Calculated properties

Formula & System & Functional & Remark & Stretched C-H bond length in the TS geometry (bond breaking) [Å] & Magnitude of the TS imaginary frequency with the slab atoms held fixed [cm⁻¹] & net QTAIM charge on the adsorbate in the transition state [e] & ZPE correction to the forward barrier [eV] \\
\hline
the reaction Ti(N(CH3)2)4* → Ti(CH3NCH2)(N(CH3)2)3* + H* on Si-terminated C54-TiSi2(111) precovered with 5.5 I per nm² & 1.82 nm² cell & rev-vdW-DF2 & the barrier may be too high, as the path starts above the reactants' lowest state & 1.59 & 868 & 0.22 & -0.12 \\
reaction CH* → C* + H* on Al/Cu-terminated θ-CuAl2(101) & - & rev-vdW-DF2 & - & 1.75 & 971 & -2.69 & -0.16 \\
the reaction Ru(dmbd)(CO)3* → Ru(CH3C(CH2)C(CH2)CH2)(CO)3* + H* on Al-terminated RuAl(100) precovered with 16.1 H per nm² & 1.61 nm² cell, dmbd: 2,3-dimethylbutadiene & rev-vdW-DF2 & - & 1.52 & 1270 & -2.09 & -0.14 \\
decomposition of surface-bound (CH3)3CNH2 to surface-bound CH3C(CH2)(CH3)NH2 and H on Mo(110) with 1.8 coadsorbed CH2CHCHCH2 per nm² & slab area 1.12 × 10⁻¹⁴ cm² per cell & rev-vdW-DF2 & the layer has a lower arrangement that the search missed & 1.52 & 1085 & -0.39 & -0.17 \\